When the (331) surface of Rh2InGa (Fm-3m) is calculated with r²SCAN+rVV10, the E_surf is 1.63 J/m^2.
We ran r2SCAN on Ba5BiSc2O7 (P4/mmm, tetragonal) and found that its formation energy per atom is -2.97 eV atom⁻¹.